DFT results

When PdPtGeSi [Pmn21] is calculated with MACE-MPA-0 (machine-learned potential), the formation enthalpy is -0.56 eV atom⁻¹. When ordered Sn0.25Ge0.5Si0.25O2 [Pmmm] is calculated with SevenNet-l3i5 (machine-learned potential), the formation enthalpy is -1.76 eV atom⁻¹. When Ge2BiSbTe2Se3 [Cm] is calculated with DFT (r2SCAN) (remark: doubtful: it includes the strain energy of another functional's geometry), the formation enthalpy is -0.16 eV atom⁻¹. When ordered W0.5Mo0.5GeSi [Cmmm] is calculated with DFT (r2SCAN) (remark: doubtful: it includes the strain energy of another functional's geometry), the formation enthalpy is -0.15 eV atom⁻¹. When Al2CuCo [P4/mmm] is calculated with DFT-PBEsol, the formation enthalpy is -0.42 eV atom⁻¹. When TiZrHfGeO8 [I-4] is calculated with DFT-PBE, the formation enthalpy is -2.88 eV atom⁻¹. Experimentally, HfC (Fm-3m) has a formation enthalpy of -52.3 kcal/mol (298 K). When zinc-blende HfC [F-43m] is calculated with DFT-PBEsol (remark: doubtful), the formation enthalpy is -0.29 eV atom⁻¹. We ran r²SCAN+D3(BJ) on Al2GaSb2As [Imm2] (remark: doubtful: it includes the strain energy of another functional's geometry) and found that its formation enthalpy is -0.29 eV atom⁻¹. We ran DFT-PBE on NbTiC2 [R-3m] and found that its formation enthalpy is -0.79 eV atom⁻¹. We ran PBE+D3(BJ) on ordered InAs0.5Sb0.5 [P3m1] and found that its formation enthalpy is -0.07 eV atom⁻¹. We ran PBE+D3(BJ) on GaInS3 [Cc] (remark: doubtful: it includes the strain energy of another functional's geometry) and found that its formation enthalpy is -0.68 eV atom⁻¹. We ran MACE-MPA-0+D3(BJ) (machine-learned potential) on In2Ga3AlSb5As [Cm] and found that its formation enthalpy is -0.10 eV atom⁻¹. When double perovskite WMgCa2O6 is calculated with DFT-PBEsol, the formation enthalpy is -2.87 eV atom⁻¹. We ran DFT-PBEsol on ordered Ta0.25Nb0.75P [C2] and found that its formation enthalpy is -1.09 eV atom⁻¹. We ran MACE-MPA-0 (machine-learned potential) on ordered ZnS0.4Se0.4Te0.2 [R3m] and found that its formation enthalpy is -0.67 eV atom⁻¹. When ordered InAs0.6Sb0.4 [Cm] is calculated with DFT (r2SCAN) (remark: doubtful: it includes the strain energy of another functional's geometry), the formation enthalpy is -0.31 eV atom⁻¹.